DFT results

r2SCAN+U gives Br6HgNpRb2 (R3) an electrons per atom (filled shells, Rb 4p) of 6.0, a band centre from the valence band top (filled shells, Rb 4p) of -10.03 eV, an electrons per atom (filled shells, Hg 5d) of 10, a band centre from the valence band top (filled shells, Hg 5d) of -4.00 eV, an electrons per atom (filled shells, Np 6d) of 2.2 and an electrons per atom (filled shells, Np 5f) of 3.8.